Calculated properties

Calculations on YScN2 (10-10) (R-3m, No. 166) (t_film = 4.8 Å) with GGA-PBEsol yield a WF of 3.47 eV.
With r2SCAN+D3(BJ), we obtain for Sc5C (11-20) (R-3m, No. 166) (t_film = 4.9 Å) a WF of 3.15 eV.
Calculations on LaRh2 (10-10) (P6_3/mmc, No. 194) (t_film = 9.3 Å) with r²SCAN yield a WF of 2.69 eV.
With HSE, we obtain for Mg2Pd3As2 (010) (C2/m, No. 12) (t_film = 9.2 Å) a WF of 4.43 eV.
Calculations on the (001) surface of Y2AgSe (Cmcm) (4.1 Å film) with HSE yield a WF of 3.16 eV.
Calculations on Ti2Ni3Cu (11-20) (P-3m1, No. 164) (t_film = 4.1 Å) with r²SCAN yield a WF of 4.26 eV.
With r2SCAN+rVV10+SOC, we obtain for CaNi4Sn2 (101) (I4/mcm, No. 140) (t_film = 8.1 Å) a WF of 4.02 eV.
With BEEF-vdW, we obtain for AuCu2InSn4 (11-20) (P-3m1, No. 164) (t_film = 10.8 Å) a WF of 4.46 eV.
Calculations on the (110) surface of TiNbSi4 (F222) (6.2 Å film) with r²SCAN yield a WF of 4.21 eV.
Calculations on Hf2Ti2BiSb (100) (I4mm, No. 107) (t_film = 5.9 Å) with GGA-PBEsol (remark: doubtful: the cells may differ in a second way, such as a distortion that only some of them made, so their differences needn't come from the stated change) yield a WF of 3.93 eV.
With SG4, we obtain for AgSnBi (11-20) (R-3m, No. 166) (t_film = 9.0 Å) a WF of 4.21 eV.
With HSE, we obtain for TiNb2Mo3 (010) (Amm2, No. 38) (t_film = 9.1 Å) a WF of 4.69 eV.
With r²SCAN, we obtain for a (110) film of VNi5 (about 9 Å thick ({311} on the underlying cubic axes), with Pd for the outermost Ni) a WF of 4.66 eV.
Calculations on TaNb2Al9 (110) (C2/m, No. 12) (t_film = 10.5 Å) with BEEF-vdW yield a WF of 4.19 eV.
With GGA-PBEsol, we obtain for CeZn2Al2 (100) (I4/mmm, No. 139) (t_film = 6.2 Å) (remark: doubtful) a WF of 4.08 eV.
With r2SCAN+D3(BJ), we obtain for an atomically thin sheet of Ag2RhBr6 (P-31m, No. 162) (2-layer) a WF of 6.44 eV.
Calculations on a (111) slab of ThPb3 (t ≈ 11 Å, outermost Pb atoms replaced with Bi) with r²SCAN yield a WF of 4.11 eV.
With HSEsol, we obtain for Ag8In (001) (I4/mmm, No. 139) (t_film = 4.1 Å) (remark: doubtful: the k-mesh, or the interpolation on it, may be too coarse) a WF of 4.38 eV.
Calculations on Mg4AgCu (100) (I422, No. 97) (t_film = 6.5 Å) with GGA-PBEsol yield a WF of 3.32 eV.
Calculations on Y3Pd2Sn3 (10-10) (P-62m, No. 189) (t_film = 6.5 Å) with r²SCAN yield a WF of 3.76 eV.
With rMS-RPBEl, we obtain for the (11-20) surface of La2PdAgGe2 (P-6m2) (11.0 Å film) a WF of 3.61 eV.
With r2SCAN+rVV10, we obtain for NbFeGe (010) (Pnma, No. 62) (t_film = 5.7 Å) (remark: doubtful: the cells may be in different spin or electronic states, so their differences needn't come from the stated change) a WF of 4.42 eV.
With r²SCAN, we obtain for Pt6Cu5Al (010) (Cmmm, No. 65) (t_film = 11.7 Å) a WF of 5.09 eV.
Calculations on La2Co2Ge2N (010) (C2/m, No. 12) (t_film = 5.9 Å) with GGA-PBEsol yield a WF of 3.64 eV.
Calculations on the (100) surface of TlCuF3 (I4/mcm) (8.9 Å film) with r²SCAN yield a WF of 6.26 eV.
With GGA-PBEsol, we obtain for a (10-10) slab of Sr2LaAg6 (~14 Å thick ({11-20} of the parent hexagonal lattice), outermost Ag replaced by Cu) a WF of 3.07 eV.
Calculations on ScFe4As2 (100) (P4_2/mnm, No. 136) (t_film = 10.4 Å) with GGA-PBEsol yield a WF of 4.58 eV.
Calculations on a (10-10) slab of Y3PtIn3Sn2 (~13 Å thick, indexed on the ordered crystal's axes, outermost Sn replaced by Ge) with r²SCAN yield a WF of 3.36 eV.
With HISS, we obtain for Ni4Cu3Zn (100) (I4/mmm, No. 139) (t_film = 5.9 Å) (remark: doubtful: the cells may be in different spin or electronic states, so their differences needn't come from the stated change) a WF of 4.90 eV.
Calculations on a (100) film of YAu (about 11 Å thick, with Pd for the outermost Au) with BEEF-vdW yield a WF of 3.61 eV.
With GGA-PBEsol, we obtain for TiCoAl2 (11-20) (R3m, No. 160) (t_film = 7.1 Å) a WF of 3.88 eV.
Calculations on Ba2IrNiZn6 (11-20) (R-3m, No. 166) (t_film = 6.6 Å) with GGA-PBEsol yield a WF of 3.45 eV.